First-principles data

amorphous GeS2, reaction Ge-S + H2S → Ge-SH + H-S of one molecule with one Ge-S bond, at one 2.42 Å bond picked for a low product, with the attacked Ge bonded to 2 S, and the leaving S to 2 Ge at an angle of 89° to the bond by rev-vdW-DF2 on r2SCAN+rVV10 geometries (remark: not checked against measurements; a learned potential made the glass) → E(pre-reaction complex) − E(empty glass) − E(free molecule) 0.40 eV
organosilicate glass (SiCOH) with CH2 as a quarter of its bridges (modelled as Si32C16O48H32), reaction Si-C + CH3OH → Si-OCH3 + H-C of one molecule with one Si-C bond, at one 1.88 Å bond picked as typical, with the attacked Si bonded to 2 O and 2 C, and the leaving C to 2 H and 2 Si at angles of 107°, 108° and 118° to the bond by r2SCAN on r2SCAN+rVV10 geometries (remark: not checked against measurements; the glass is a bond-switching model) → E(pre-reaction complex) − E(empty glass) − E(free molecule) -0.29 eV
a-GeSe, reaction Ge-Se + CH3OH → Ge-OCH3 + H-Se of one molecule with one Ge-Se bond, at one 2.58 Å bond picked as typical, with the attacked Ge bonded to 2 Se and 1 Ge, and the leaving Se to 3 Ge at angles of 92° and 93° to the bond by r2SCAN on r2SCAN+rVV10 geometries (remark: not checked against measurements; a learned potential made the glass; includes a lasting rearrangement of the glass) → E(pre-reaction complex) − E(empty glass) − E(free molecule) 0.40 eV
amorphous Nb2O5, reaction Nb-O + H2S → Nb-SH + H-O of one molecule with one Nb-O bond, at one 2.01 Å bond picked for a low transition state, with the attacked Nb bonded to 5 O, and the leaving O to 2 Nb at an angle of 151° to the bond by rev-vdW-DF2 on r2SCAN+rVV10 geometries (remark: not checked against measurements; a learned potential made the glass; other bonds change too; the search is unsure in glasses with a metal) → E(pre-reaction complex) − E(empty glass) − E(free molecule) -0.19 eV
a-La2Hf2O7, reaction La-O + NH3 → La-NH2 + H-O of one molecule with one La-O bond, reacting bond 2.41 Å long, chosen for low transition-state and product energies, attacked atom La bonded to 6 O, leaving atom O bonded to 1 Hf and 2 La, angles 86° and 117° to the bond by rev-vdW-DF2 on r2SCAN+rVV10 geometries (remark: not checked against measurements; a learned potential made the glass; other bonds change too; the search is unsure in glasses with a metal; the energy may include a settling of the glass) → E(pre-reaction complex) − E(empty glass) − E(free molecule) 0.09 eV
amorphous HfSiO4, reaction Si-O + HCl → Si-Cl + H-O of one molecule with one Si-O bond, at one 1.62 Å bond picked as typical, with the attacked Si bonded to 4 O, and the leaving O to 2 Si at an angle of 138° to the bond by rev-vdW-DF2 on r2SCAN+rVV10 geometries (remark: not checked against measurements; a learned potential made the glass; other bonds change too; the search is unsure in glasses with a metal) → E(pre-reaction complex) − E(empty glass) − E(free molecule) 0.96 eV
a-Hf2Si2O5N2, reaction Si-O + NH3 → Si-NH2 + H-O of one molecule with one Si-O bond, Si–O scission at a site chosen as representative, 1.59 Å bond, target Si bound to 4 O, leaving-group O shared by 1 Si and 1 Hf with a bridging angle of 129° by PBE0-D3(BJ) on r2SCAN+rVV10 geometries (remark: not checked against measurements; a learned potential made the glass; other bonds change too; the search is unsure in glasses with a metal) → E(pre-reaction complex) − E(empty glass) − E(free molecule) 1.35 eV
borophosphosilicate glass with three B and two P to 14 Si (modelled as Si28B6P4O75), reaction Si-O + H2S → Si-SH + H-O of one molecule with one Si-O bond, at one 1.62 Å bond picked as typical, with the attacked Si bonded to 4 O, and the leaving O to 2 Si at an angle of 136° to the bond by PBE0-D3(BJ) on r2SCAN+rVV10 geometries (remark: not checked against measurements; the glass is a bond-switching model) → E(pre-reaction complex) − E(empty glass) − E(free molecule) 0.48 eV
amorphous Al2SiO5, reaction Al-O + HCl → Al-Cl + H-O of one molecule with one Al-O bond, at one 1.81 Å bond picked as typical, with the attacked Al bonded to 4 O, and the leaving O to 1 Si and 2 Al at angles of 112° and 122° to the bond by r2SCAN+rVV10 (remark: not checked against measurements; a learned potential made the glass; other bonds change too; the search is unsure in glasses with a metal) → E(pre-reaction complex) − E(empty glass) − E(free molecule) -0.18 eV
a-GeSe2, reaction Ge-Se + HCl → Ge-Cl + H-Se of one molecule with one Ge-Se bond, attack on Ge bonded to 4 Se, cleaving one typical 2.38 Å bond to Se that bridges 2 Ge at 80° by r2SCAN+rVV10 (remark: not checked against measurements; a learned potential made the glass) → E(pre-reaction complex) − E(empty glass) − E(free molecule) -0.42 eV
hydrogenated amorphous silicon carbide (SiC:H) with 42% H (modelled as Si40C44H60), reaction Si-CH3 + HBr → Si-Br + CH4 of one molecule with one Si-CH3 bond, at one 1.89 Å bond picked as typical, with the attacked Si bonded to 3 C and 1 Si, and the leaving C to 3 H and 1 Si at angles of 107°, 107° and 119° to the bond by r2SCAN on r2SCAN+rVV10 geometries (remark: not checked against measurements; the glass is a bond-switching model) → E(pre-reaction complex) − E(empty glass) − E(free molecule) -0.23 eV
a-GeO2, reaction Ge-O + CH3OH → Ge-OCH3 + H-O of one molecule with one Ge-O bond, one bond selected for low ETS, r = 1.75 Å, CN(attacked Ge) = 4 O, CN(leaving O) = 2 Ge, θ(Ge–O–Ge) = 113° by r2SCAN on r2SCAN+rVV10 geometries (remark: not checked against measurements; a learned potential made the glass) → E(pre-reaction complex) − E(empty glass) − E(free molecule) -0.48 eV
amorphous SiO2 of low density, reaction Si-O + HCl → Si-Cl + H-O of one molecule with one Si-O bond, at one 1.62 Å bond picked for a low transition state, with the attacked Si bonded to 4 O, and the leaving O to 2 Si at an angle of 123° to the bond by r2SCAN on r2SCAN+rVV10 geometries (remark: not checked against measurements; the glass is a bond-switching model) → E(pre-reaction complex) − E(empty glass) − E(free molecule) -0.17 eV
a-Si4O5N2, reaction Si-N + H2 → Si-H + H-N of one molecule with one Si-N bond, attack on Si bonded to 3 N and 1 O, at one 1.8 Å bond chosen for a low-energy TS, the leaving N linking 3 Si with angles of 88° and 129° to that bond by r2SCAN on r2SCAN+rVV10 geometries (remark: not checked against measurements; a learned potential made the glass) → E(pre-reaction complex) − E(empty glass) − E(free molecule) -0.03 eV
hydrogenated amorphous silicon, with 10% H (modelled as H12Si108), reaction Si-H + H2S → Si-SH + H2 of one molecule with one Si-H bond, at one 1.49 Å bond picked as typical, with the attacked Si bonded to 2 H and 2 Si, and the leaving H to 1 Si by rev-vdW-DF2 on r2SCAN+rVV10 geometries (remark: not checked against measurements; a learned potential made the glass; some cells of the glass have a lower form) → E(pre-reaction complex) − E(empty glass) − E(free molecule) 0.16 eV
a-SrTiO3, reaction Ti-O + NH3 → Ti-NH2 + H-O of one molecule with one Ti-O bond, at one 1.77 Å bond of the attacked TiO5 unit, selected for low transition-state energy, the leaving O bound to 1 Ti and 3 Sr at 91°, 100° and 147° from the bond by r2SCAN+rVV10 (remark: not checked against measurements; a learned potential made the glass; other bonds change too; the search is unsure in glasses with a metal) → E(pre-reaction complex) − E(empty glass) − E(free molecule) 0.17 eV